DFT results

the FeCoP(001) surface (Pnma) (d<sub>slab</sub> = 12.9 Å) was studied in DFT (PBEsol), where its mean nearest-neighbour distance equals 2.164 angstrom, its geometric slab thickness excluding atomic radii equals 11.42 angstrom and its minimum interatomic distance equals 2.116 angstrom.

the TiTaSi<sub>2</sub>(100) surface (Immm) (d<sub>slab</sub> = 8.9 Å) was studied in DFT (PBE), where its mean nearest-neighbour distance equals 2.569 angstrom, its geometric slab thickness excluding atomic radii equals 7.242 angstrom and its minimum interatomic distance equals 2.530 angstrom.

Within DFT (PBEsol), a nanosheet of SbVTe<sub>3</sub>Se is found to have a mean nearest-neighbour distance of 2.640 angstrom, a thickness t measured between outermost atomic centres of 3.499 angstrom, a lattice constant a of 3.625 angstrom, a unit-cell edge length b of 7.128 angstrom, an average nearest-neighbor distance around Se (CN = 3) of 2.576 angstrom and an average nearest-neighbor distance around Te (CN = 3) of 2.846 angstrom.

Within DFT (PBE), the chromium disulfide(110) surface (I-42d) (d<sub>slab</sub> = 9.0 Å) is found to have a mean nearest-neighbour distance of 2.136 angstrom, a geometric slab thickness excluding atomic radii of 7.670 angstrom and a minimum interatomic distance of 2.005 angstrom.

the ordered Sr<sub>0.5</sub>Ca<sub>0.5</sub>(110) surface (P4/mmm) (d<sub>slab</sub> = 11.5 Å) was studied in DFT (PBE), where its mean nearest-neighbour distance equals 3.980 angstrom, its geometric slab thickness excluding atomic radii equals 8.795 angstrom and its minimum interatomic distance equals 3.917 angstrom.

Within DFT (PBE), the KSbS<sub>2</sub>(001) surface (C2/c) (d<sub>slab</sub> = 5.9 Å) is found to have a mean nearest-neighbour distance of 2.623 angstrom, a geometric slab thickness excluding atomic radii of 3.220 angstrom and a minimum interatomic distance of 2.359 angstrom.

the anti-CdI2-type dititanium oxide(10-11) surface (P-3m1) (d<sub>slab</sub> = 11.4 Å) was studied in DFT (PBE), where its mean nearest-neighbour distance equals 2.095 angstrom, its geometric slab thickness excluding atomic radii equals 9.435 angstrom and its minimum interatomic distance equals 2.061 angstrom.

Within PBE+D3(BJ), a nanosheet of indium monotelluride (P-6m2) (3 layers thick) is found to have a mean nearest-neighbour distance of 2.824 angstrom, a thickness t measured between outermost atomic centres of 22.96 angstrom and an average interlayer spacing of 8.688 angstrom.

Within DFT (PBE), the (010) surface of TaWO4 (Cmmm) (10.7 Å film) is found to have a mean nearest-neighbour distance of 1.985 angstrom, a geometric slab thickness excluding atomic radii of 10.06 angstrom and a minimum interatomic distance of 1.884 angstrom.

Within DFT (PBE), the (001) surface of Cu2Sb (P4/nmm) (18.4 Å film) is found to have a mean nearest-neighbour distance of 2.614 angstrom, a geometric slab thickness excluding atomic radii of 16.18 angstrom and a minimum interatomic distance of 2.538 angstrom.

Within DFT (PBE), the magnesium metasilicate(001) surface (C2/m) (d<sub>slab</sub> = 11.1 Å) is found to have a mean nearest-neighbour distance of 1.704 angstrom, a geometric slab thickness excluding atomic radii of 10.01 angstrom and a minimum interatomic distance of 1.596 angstrom.

Within DFT-LDA, the YSn<sub>3</sub>(111) surface (Pm-3m) (d<sub>slab</sub> = 10.6 Å) is found to have a mean nearest-neighbour distance of 3.108 angstrom, a geometric slab thickness excluding atomic radii of 8.121 angstrom and a minimum interatomic distance of 3.062 angstrom.

Within DFT (PBE), the tantalum(V) oxide(100) surface (Pmmn) (d<sub>slab</sub> = 9.7 Å) is found to have a mean nearest-neighbour distance of 1.915 angstrom, a geometric slab thickness excluding atomic radii of 8.671 angstrom and a minimum interatomic distance of 1.863 angstrom.

A nanosheet of scandium(III) chloride (R-3) (2 layers thick) was studied in PBE+D3(BJ), where its mean nearest-neighbour distance equals 2.493 angstrom, its thickness t measured between outermost atomic centres equals 8.776 angstrom and its average interlayer spacing equals 5.929 angstrom.

Within DFT (PBE), the SnPbGe<sub>2</sub>(11-20) surface (R3m) (d<sub>slab</sub> = 6.7 Å) is found to have a mean nearest-neighbour distance of 2.747 angstrom, a geometric slab thickness excluding atomic radii of 5.293 angstrom and a minimum interatomic distance of 2.707 angstrom.

Within DFT (PBEsol), the (111) surface of antifluorite Rb2Se (Fm-3m) (9.2 Å film) is found to have a mean nearest-neighbour distance of 3.438 angstrom, a geometric slab thickness excluding atomic radii of 6.867 angstrom and a minimum interatomic distance of 3.432 angstrom.

the BAlAsSb(11-20) surface (R3m) (d<sub>slab</sub> = 5.8 Å) was studied in DFT (PBEsol), where its mean nearest-neighbour distance equals 2.128 angstrom, its geometric slab thickness excluding atomic radii equals 4.524 angstrom and its minimum interatomic distance equals 1.736 angstrom.

A (110)-oriented film of boron phosphide (thickness of about 10 Å, with substitution of the outermost P by N) was studied in DFT (PBEsol), where its mean nearest-neighbour distance equals 1.765 angstrom, its thickness t measured between outermost atomic centres equals 6.982 angstrom and its distance from a substituted site to the nearest host atom in the film equals 1.537 angstrom.

Within DFT (PBEsol), the ZrWSi(010) surface (Ima2) (d<sub>slab</sub> = 6.2 Å) is found to have a mean nearest-neighbour distance of 2.509 angstrom, a geometric slab thickness excluding atomic radii of 5.063 angstrom and a minimum interatomic distance of 2.344 angstrom.

The (110) surface of Fe5PtNi4 (Pmmm) (8.4 Å film) was studied in DFT (PBE), where its mean nearest-neighbour distance equals 2.481 angstrom, its geometric slab thickness excluding atomic radii equals 6.525 angstrom and its minimum interatomic distance equals 2.464 angstrom.

Within PBE+D3(BJ), a nanosheet of hafnium tritelluride (P2<sub>1</sub>/m) (1-layer-thick film) is found to have a mean nearest-neighbour distance of 2.886 angstrom, a thickness t measured between outermost atomic centres of 6.693 angstrom, a lattice constant a of 3.886 angstrom and a unit-cell edge length b of 5.861 angstrom.

Within DFT-LDA, the Ti<sub>3</sub>Cu<sub>2</sub>Al(010) surface (Pmmn) (d<sub>slab</sub> = 16.7 Å) is found to have a mean nearest-neighbour distance of 2.550 angstrom, a geometric slab thickness excluding atomic radii of 15.39 angstrom and a minimum interatomic distance of 2.429 angstrom.

the TaWMo<sub>2</sub>(110) surface (Fm-3m) (d<sub>slab</sub> = 9.0 Å) was studied in DFT (PBEsol), where its mean nearest-neighbour distance equals 2.667 angstrom, its geometric slab thickness excluding atomic radii equals 6.655 angstrom and its minimum interatomic distance equals 2.627 angstrom.

Within DFT (PBEsol), the (010) surface of SnS (Pnma) (8.0 Å film) is found to have a mean nearest-neighbour distance of 2.563 angstrom, a geometric slab thickness excluding atomic radii of 5.920 angstrom and a minimum interatomic distance of 2.518 angstrom.

Within r²SCAN+rVV10, a nanosheet of ordered W<sub>0.5</sub>Mo<sub>0.5</sub>Se<sub>2</sub> (C2/m) (2 layers thick) is found to have a mean nearest-neighbour distance of 2.530 angstrom, a thickness t measured between outermost atomic centres of 9.917 angstrom and an average interlayer spacing of 6.588 angstrom.

Within PBE+D3(BJ), a nanosheet of ordered W<sub>0.5</sub>Mo<sub>0.5</sub>Se<sub>1.5</sub>Te<sub>0.5</sub> (Pmn2<sub>1</sub>) (2 layers thick) is found to have a mean nearest-neighbour distance of 2.564 angstrom, a thickness t measured between outermost atomic centres of 10.13 angstrom and an average interlayer spacing of 6.560 angstrom.

Within DFT (PBEsol), the β-silver(I) telluride(001) surface (P2<sub>1</sub>/c) (d<sub>slab</sub> = 3.8 Å) is found to have a mean nearest-neighbour distance of 2.645 angstrom, a geometric slab thickness excluding atomic radii of 1.610 angstrom and a minimum interatomic distance of 2.645 angstrom.

Within r2SCAN meta-GGA, the zirconium silicon sulfide(100) surface (P4/nmm) (d<sub>slab</sub> = 5.3 Å) is found to have a mean nearest-neighbour distance of 2.560 angstrom, a geometric slab thickness excluding atomic radii of 3.599 angstrom and a minimum interatomic distance of 2.484 angstrom.

the PdNiGe<sub>2</sub>(100) surface (Pmn2<sub>1</sub>) (d<sub>slab</sub> = 3.6 Å) was studied in DFT (PBE), where its mean nearest-neighbour distance equals 2.477 angstrom, its geometric slab thickness excluding atomic radii equals 2.707 angstrom and its minimum interatomic distance equals 2.477 angstrom.

Within DFT (PBE), a nanosheet of BiSb<sub>3</sub>Te<sub>6</sub> is found to have a mean nearest-neighbour distance of 2.954 angstrom, a thickness t measured between outermost atomic centres of 6.519 angstrom, a lattice constant a of 4.324 angstrom, a unit-cell edge length b of 10.83 angstrom, an average nearest-neighbor distance around Sb (CN = 3) of 2.979 angstrom and an average nearest-neighbor distance around Bi (CN = 3) of 2.992 angstrom.

Within DFT (PBE), the (110) surface of CrAu4 (I4/m) (4.6 Å film) is found to have a mean nearest-neighbour distance of 2.759 angstrom, a geometric slab thickness excluding atomic radii of 3.317 angstrom and a minimum interatomic distance of 2.743 angstrom.

the Ti<sub>2</sub>InN<sub>3</sub>(10-10) surface (P-3m1) (d<sub>slab</sub> = 8.0 Å) was studied in DFT (PBEsol), where its mean nearest-neighbour distance equals 1.933 angstrom, its geometric slab thickness excluding atomic radii equals 7.503 angstrom and its minimum interatomic distance equals 1.794 angstrom.